First-principles data

Within DFT (r2SCAN), Ti$_{2}$NiB$_{2}$ (No. 65) is found to have a compression modulus of 214 GPa.
MgCo$_{3}$Zn$_{2}$ (No. 156) was studied in DFT (r2SCAN), where its volume per atom equals 13.3 Å³ per atom.
LiMn$_{2}$Ga (No. 225) was studied in DFT (r2SCAN), where its D$_{calc}$ equals 5.40 g/cm^3, its cohesive energy (E$_{coh}$) equals 2.92 eV/atom and its DOS at E$_{F}$ equals 0.158 per eV per atom.
Within DFT (r2SCAN), ScFeC (No. 131) is found to have a compression modulus of 130 GPa.
AlNb3O6 (P6322) was studied in DFT (r2SCAN), where its D$_{calc}$ equals 6.08 g/cm^3, its energy relative to competing phases equals 62 meV per atom and its cohesive energy (E$_{coh}$) equals 6.70 eV/atom.
Within diffusion Monte Carlo on cohesion (with LDA's fixed nodes, against r2SCAN), strontiofluorite (SrF$_{2}$) is found to have a DMC correction to E$_{coh}$ of -0.01 eV/atom.
Within r2SCAN+rVV10, Ti$_{3}$Te$_{7}$ (No. 12) is found to have a D$_{calc}$ of 6.03 g/cm^3, an energy relative to competing phases of 11 meV per atom, a cohesive energy (E$_{coh}$) of 3.96 eV/atom and a DOS at E$_{F}$ of 0.35 per eV per atom.
Within r2SCAN+U, orthorhombic KMnO2 (Cmcm, no. 63) is found to have a G of 20 GPa and a tensile modulus of 51 GPa.